First-principles data

unsupported (100) nanosheet comprising 6 cationic layers of orthorhombic Pbcn-Hf0.5Zr0.5O2, 1 HF adsorbed on each side of the slab per 30 Å² cell, Hf and Zr on alternating planes, indexed to a 4.9 × 5.7 × 5.2 Å bulk cell by PBEsol on r2SCAN+rVV10 geometries (remark: not checked against measurements; sensitive to the arrangement of H) => abs(E_vac(top face) − E_vac(bottom face)) 0.01 eV
freestanding HfO2 membrane with (010) faces and 3 cation layers, derived from the polar oIII polymorph (Pca2_1), polar axis [001], no adsorbates by PBEsol on r2SCAN+rVV10 geometries (remark: not checked against measurements; it may have no barrier to the lower form; only metastable) => abs(E_vac(top face) − E_vac(bottom face)) 0.22 eV